- rhombohedral Al₂LaMgPt₄ (112̄0) surface (R3̄m), slab thickness = 8.6 Å: PET-OMAD-S (machine-learned potential) surface energy 1.29 J/m2
- tetragonal Cu₂MoPt₃ (1 0 1) surface (P4/mmm), slab thickness = 10.7 Å: optB88-vdW (remark: doubtful: it includes the strain energy of another functional's geometry) surface energy 2.28 J/m2
- tetragonal Ir₂TaTi (1 1 0) surface (P4/mmm), slab thickness = 8.2 Å: PET-OMat-S (machine-learned potential) surface energy 2.38 J/m2
- tetragonal PtTa₅W₄ (1 1 0) surface (P4/mmm), slab thickness = 9.1 Å: EAM (force field) surface energy 2.15 J/m2
- tetragonal IrSi₃Y (1 0 0) surface (I4mm), slab thickness = 6.2 Å: DFT-PBEsol surface energy 1.45 J/m2
- hexagonal Sb₂Sc₆W (101̄0) surface (P6̄2m), slab thickness = 19.6 Å: MACE-MPA-0 (machine-learned potential) surface energy 0.94 J/m2
- AuAsTe (C2/m), (100) surface, 11.9 Å film: optB86b-vdW (remark: doubtful: it includes the strain energy of another functional's geometry) surface energy 0.39 J/m2
- tetragonal InNb₈ (1 1 0) surface (I4/mmm), slab thickness = 20.8 Å: DFT-PBEsol surface energy 2.69 J/m2
- rhombohedral Mo₅Ti₂ (0001) surface (R3̄m), slab thickness = 19.1 Å: DFT-PBEsol surface energy 3.48 J/m2
- monoclinic Ni₃Pd (0 1 0) surface (C2/m), slab thickness = 7.7 Å: PET-OMat-S (machine-learned potential) surface energy 2.02 J/m2
- rhombohedral ordered W₀.₆₂₅Mo₀.₃₇₅ (101̄0) surface (R32), slab thickness = 8.2 Å: EAM (force field) surface energy 2.50 J/m2
- orthorhombic TaTiW₂ (0 1 0) surface (Imm2), slab thickness = 4.5 Å: PET-OMat-S (machine-learned potential) surface energy 2.46 J/m2
- orthorhombic BaInSb (0 0 1) surface (Pnma), slab thickness = 9.9 Å: mBEEF (remark: doubtful: it includes the strain energy of another functional's geometry) surface energy 0.44 J/m2
- rhombohedral CaIrLa₂ (112̄0) surface (R3̄m), slab thickness = 6.2 Å: DFT-r2SCAN surface energy 0.81 J/m2
- cubic BiPtS (0 0 1) surface (P2₁3), slab thickness = 6.3 Å: PET-MAD-S 1.6 (machine-learned potential) surface energy 0.46 J/m2
- orthorhombic ordered In₀.₈Ga₀.₂As₀.₂Sb₀.₈ (0 1 0) surface (Imm2), slab thickness = 9.0 Å: DFT-HSE06 (remark: doubtful: it includes the strain energy of another functional's geometry) surface energy 0.43 J/m2
- CaMgAuIn (C2/m), (110) surface, 4.1 Å film: PET-OMAD-S (machine-learned potential) surface energy 0.84 J/m2
- RbMo3Se3 (P63/m), (0001) surface, 4.5 Å film: DFT (LDA) (remark: doubtful: it includes the strain energy of another functional's geometry) surface energy 1.04 J/m2
- monoclinic Al₈Mo₂Nb (1 0 0) surface (C2/m), slab thickness = 4.5 Å: r2SCAN+D3(BJ)-ATM+SOC (remark: doubtful: it includes the strain energy of another functional's geometry) surface energy 2.38 J/m2
- monoclinic AuPd₅ (0 1 0) surface (C2/m), slab thickness = 12.4 Å: PET-OMat-S (machine-learned potential) surface energy 1.52 J/m2
- hexagonal ordered Hf₀.₅Zr₀.₅N (112̄0) surface (P6̄m2), slab thickness = 9.4 Å: optB88-vdW (remark: doubtful: it includes the strain energy of another functional's geometry) surface energy 2.79 J/m2
- cubic Hf₃Si (1 1 1) surface (Pm3̄m), slab thickness = 7.3 Å: GAM (remark: doubtful: it includes the strain energy of another functional's geometry) surface energy 2.06 J/m2
- hexagonal KSbSr (101̄0) surface (P6₃/mmc), slab thickness = 10.0 Å: MACE-MPA-0 (machine-learned potential) surface energy 0.74 J/m2
- monoclinic C₆Nb₂Ta₃V (0 1 0) surface (C2/m), slab thickness = 9.3 Å: BEEF-vdW (remark: doubtful: it includes the strain energy of another functional's geometry) surface energy 3.24 J/m2
- tetragonal CoNbSi (0 0 1) surface (P4/nmm), slab thickness = 12.3 Å: DFT-r2SCAN surface energy 2.54 J/m2
- hexagonal CaY₃ (112̄0) surface (P6̄m2), slab thickness = 7.2 Å: PET-OMat-S (machine-learned potential) surface energy 0.78 J/m2
- orthorhombic AgSr₂ (0 0 1) surface (Pnma), slab thickness = 11.1 Å: rev-vdW-DF2 (remark: doubtful: it includes the strain energy of another functional's geometry) surface energy 0.51 J/m2
- Ag4SnSb (P4/mmm), (110) surface, 10.5 Å film: DFT (LDA) (remark: doubtful: it includes the strain energy of another functional's geometry) surface energy 0.57 J/m2
- monoclinic ordered In₀.₂Ga₀.₈As₀.₂Sb₀.₈ (0 1 0) surface (Cm), slab thickness = 8.6 Å: PET-MAD-S 1.6 (machine-learned potential) surface energy 0.52 J/m2
- rhombohedral KLaSSe (112̄0) surface (R3m), slab thickness = 10.8 Å: DFT-HSE06 surface energy 0.65 J/m2
- Ga2Al3As3Sb2 (I-4m2), (100) surface, 4.2 Å film: DFT-PBEsol surface energy 0.55 J/m2
- TiSiGe (Fdd2), (010) surface, 4.3 Å film: WC (remark: doubtful: it includes the strain energy of another functional's geometry) surface energy 1.76 J/m2